According to MS-PBEl, chalcopyrite magnesium germanium arsenide (at p = 3 GPa) has an average volume per atom of 24 A^3/atom.

According to r2SCAN meta-GGA, Pb3Sn3S4Se2 [P3m1] (ε = +2% along [0001], all other strain components zero) (remark: without LO-TO splitting) has an ω_max(Γ) of 233 cm^-1.

At the HSE06 hybrid DFT level, MgMnPt2 [Cmmm] shows an electronic DOS in a window of about ±0.4 eV centered on the Fermi energy of 0.195 states/eV per atom, a spin polarisation of the electronic states near the Fermi level of -10.37 % and a largest atomic spin magnetic moment of 4.404 μ_B.

At the M06 level, Sb2Se2Te [R-3m] (shear strain of +1.5% between the [11-20] and [0001] directions) shows a calculated Eg^dir of 1.712 eV.

According to DFT (PBEsol), Pb3CdSn2Se6 [Amm2] (remark: without LO-TO splitting) has an ω_max(Γ) of 148 cm^-1.

At the DFT (PBEsol) level, Sr2PtCoSi2 [P-4m2] (remark: without LO-TO splitting) shows an ω_max(Γ) of 378 cm^-1.

At the r2SCAN meta-GGA level, Cd3Se2Te [P3m1] shows an average volume per atom of 31 A^3/atom.

At the HSE06 hybrid DFT level, NbRu3RhAl3 [Amm2] shows an electronic DOS in a window of about ±0.2 eV centered on the Fermi energy of 0.266 states/eV per atom.

At the r2SCAN+rVV10 level, platinum disulfide (PtS2) [P6_3mc] shows a minimum optical phonon frequency ω_min at the Γ point (imaginary modes negative) of 27.88 cm^-1.

According to r2SCAN meta-GGA, ordered In0.5Al0.5P0.5As0.5 [R3m] (biaxial ε∥ = -1%, (0001) plane) has a cell parameter a of 4.055 Å, a lattice constant c of 20.13 Å, a crystallographic density Dx of 4.306 g/cm³, an average nearest-neighbor distance of 2.424 Å, a shortest center-to-vertex distance in the In coordination polyhedron of 2.518 Å and a first-shell In bond distance (max.) of 2.637 Å.

According to r2SCAN+D3(BJ)-ATM, KAsF4 [C2] has an effective mass of electrons of 1.69 mₑ.

According to TASK, InGaAs2 [R3m] has a calculated energy gap of 0.6 eV. Experiment gives Ga0.5In0.5As (alloy) a band gap of 0.8 eV (polycrystal, 100 K, direct, n = 5e16 to 2.5e18 cm-3, photoconductivity).

At the SevenNet-l3i5 (machine-learned potential) level, tetracobalt nitride (Co4N) [Pm-3m] shows an average volume per atom of 10 A^3/atom.

According to r2SCAN meta-GGA, CrO2 [Fm-3m] (on the lattice of WO2) has an average nearest-neighbor distance of 2.123 Å and an average Cr-site bond length (8 nearest neighbors) of 2.123 Å.

According to r2SCAN+rVV10, Pt3SSe2Te3 [P3m1] (remark: doubtful: it includes the strain energy of another functional's geometry) has an enthalpy of formation of -0.4 eV atom⁻¹.

At the SCAN+rVV10 level, HfNiCuIn [F-43m] shows an average volume per atom of 15 A^3/atom.